Calculated properties

We ran CCSD(T)//ωB97X-D3(BJ) on the gas-phase ligand exchange Ti(CH3)2CpCl + Al(CH3)3 → Ti(CH3)3Cp + Al(CH3)2Cl (remark: not checked against measurements) and found that its heat of reaction ΔH at 298 K is 34.6 kJ mol⁻¹.
When an ordered monolayer of the carboxylic acid C7H6O2 (R-COOH → RCOO* + ½ H2, R = phenyl) on clean Pt(111) (Γ = 3.75 molecules nm⁻², 1/cell) is calculated with BEEF-vdW on rev-vdW-DF2 geometries (remark: this kind of calculation missed its lab check; such changes were mostly too negative), the Φ_coated − Φ_uncoated is -1.92 eV.
We ran HSE06 on r2SCAN geometries on a Zn atom (bonded to 4 O; 3.76 Å from the defect) at an O vacancy (charge +2; the missing O was bonded to 2 In and 2 Zn; nearest metals Zn at 2.2 Å, In at 2.5 Å, Zn at 2.6 Å, In at 2.6 Å and Zn at 3.3 Å) in amorphous In-Zn oxide (In:Zn = 1:2) (remark: such values missed their lab check; a learned potential made the glass) and found that its ⁶⁷Zn NMR quadrupolar coupling parameter C_Q is 16.9 MHz.
When Ruddlesden-Popper Sr4Ti3O10 with 1 La for Sr and 1 Sc for Ti in 2 formula units (lowest arrangement found, stress-free, space group P1, the ideal Ruddlesden-Popper cell's axes a ≤ b) is calculated with r2SCAN+rVV10 (remark: not checked against measurements; the Ruddlesden-Popper cell can't hold tilts that may lower it; includes local shifts around the defects), the average a-axis polar displacement of titanium atoms is 0.001 Å, the b component of the average Ti polar displacement is 0.014 Å and the average Ti polar off-centering along c is 0.027 Å.
When the (Zn_Si–Te_Si) defect complex in Si (charge +1, spin 1/2, about Cs symmetry, nucleus: Si with 1 Zn at 2.32 Å and 3 Si at 2.34 Å, 4.04 Å from the atom with the most spin) is calculated with HSE06 (remark: probably depends on the cell's size), the spin-up minus spin-down electron count in the atom's Voronoi cell is 0.005 electrons, the site-projected net spin of s character (PAW sphere) is -0.001 electrons, the PAW-sphere p spin population of the atom is 0.001 electrons and the N_d↑ − N_d↓ in the atom's PAW sphere is 0.002 electrons.
When an ordered monolayer of the carboxylic acid C12H25NO2 (R-COOH → RCOO* + ½ H2, R = 11-aminoundecyl) on clean Ag(111) (Γ = 3.97 molecules nm⁻², 2/cell) is calculated with optB88-vdW on rev-vdW-DF2 geometries (remark: not checked against measurements), the reaction energy per molecule relative to the uncoated surface and gas-phase molecules (negative = favorable) is -1.76 eV.
When the (Zr_Si–C_Si) defect complex in quartz (SiO₂) in P3₂21 (charge +1, spin 1/2, about C1 symmetry, nucleus: Si with 4 O at 1.61 to 1.62 Å, 3.91 Å from the atom with the most spin) is calculated with DD-PBE0 on HSE06 geometries, the spin-up minus spin-down electron count in the atom's Voronoi cell is 0.000 electrons.
We ran r²SCAN on substitutional Re on the Cu site in amorphous Cu₅₀Ta₅₀ (averaged over the different sites) (remark: not checked against measurements; a learned potential made the glass; only 2 sites gave a value; sites were chosen for an easy hop of the host's atom) and found that its binding energy to a neighboring Cu vacancy (positive = attractive) is 0.05 eV and its ΔE‡ for the hop into a neighboring Cu vacancy is 0.82 eV.
When cleavage along a (0001) plane doped with V at Ru sites in Ru in P6₃/mmc (3.95 V atoms/nm² (1 per 4 primitive surface cells), charge-neutral supercell, cleaved between atomic layers 2.13 Å apart) is calculated with r²SCAN (remark: r2SCAN probably overstates the clean faces' magnetism), the tensile stress across the cleavage plane when rigidly opened by 0.25 Å is 32.3 GPa, the tensile stress across the cleavage plane when rigidly opened by 0.45 Å is 39.2 GPa, the tensile stress across the cleavage plane when rigidly opened by 0.54 Å is 39.7 GPa, the tensile stress across the cleavage plane when rigidly opened by 0.65 Å is 39.0 GPa, the tensile stress across the cleavage plane when rigidly opened by 0.9 Å is 34.6 GPa and the tensile stress across the cleavage plane when rigidly opened by 1.4 Å is 22.0 GPa.
When interstitial Zn in amorphous Na₂Si₂O₅ (charge state q = +2, electron chemical potential at midgap, average over the cells' most stable sites) is calculated with r²SCAN (remark: not checked against measurements; a learned potential made the glass), the insertion energy relative to bulk Zn is 0.20 eV and the solution energy with a gas-phase Zn atom as reference is -1.27 eV.
When an O atom (neighbours Ga at 1.89 Å (which has 4 O), Ga at 1.95 Å (5 O), Zn at 2.08 Å (4 O), Ga at 2.09 Å (4 O); 3.67 Å from the defect) at an O vacancy holding two H (charge 0; as two H on metals; the missing O was bonded to 2 Ga and 2 Zn; nearest metals Zn at 1.7 Å, Ga at 2.0 Å, Ga at 2.2 Å, Zn at 2.4 Å and Zn at 3.5 Å) in amorphous gallium zinc oxide with an atomic Ga:Zn ratio of 2:1 is calculated with r²SCAN (remark: such values missed their lab check; a learned potential made the glass), the ¹⁷O quadrupolar coupling constant C_Q is 2.69 MHz and the quadrupolar asymmetry parameter η_Q is 0.72.
When interstitial H near the interface of SiO2 on GaN(1-100) (2.1 Å into the amorphous SiO2 from interface 1, bonded to 1 O at charge +1, bonded to 1 Ga at charge -1) is calculated with HISS (remark: one site in one model; a metastable level in HSE06; the H stays a proton, with its electrons on the stack's own atoms; its depth differs with its charge; the same calculation in HSE06 missed its lab check), the (0/-1) charge transition level above the VBM of GaN is 3.77 eV.
We ran RPBE//rev-vdW-DF2 on the reaction Si2Cl6* → 2 SiCl3* on Si-terminated tetragonal MoSi2(112) precovered with 2.4 (CH3)3CN per nm² (1.65 nm² cell) (remark: the clean surface's value is doubtful; only an estimate, as no saddle converged; the clean surface's cell may differ in width; it binds differently on the clean surface) and found that its transition-state destabilization relative to the clean surface, both energies referenced to the gas (positive = less stable) is 1.34 eV.
When interstitial O in amorphous In-Ga-Zn oxide (In:Ga:Zn = 4:1:1) is calculated with r²SCAN (remark: a learned potential made the glass; not checked against measurements, and a related check on crystals missed), the standard deviation of the ε(0/-2) transition level across defect sites is 0.19 eV and the SD over sites of the (0/-2) CTL above the VBM is 0.20 eV.
We ran r2SCAN on HSE06 geometries on the (Y_Hf–C_O) defect complex in polar orthorhombic HfO₂ in Pca2₁ (charge 0, spin 1/2, on the O site with 4 Hf at a mean 2.18 Å, about C1 symmetry, nucleus: Hf with 7 O at 1.99 to 2.26 Å, 4.54 Å from the atom with the most spin) (remark: the electron may be partly the host's own; the isotropic part lacks core polarization) and found that its ¹⁷⁷Hf Fermi contact hyperfine interaction is 10.6 MHz and its ¹⁷⁷Hf anisotropic hyperfine parameter b (A∥ = a + 2b) is 0.90 MHz.
When BaF₂ in Fm-3m (cubic fluorite, shear plane (001), shear direction [110], all other σ_ij = 0) is calculated with r²SCAN, the strain normal to the shear plane at 21% shear strain is 1.2 %.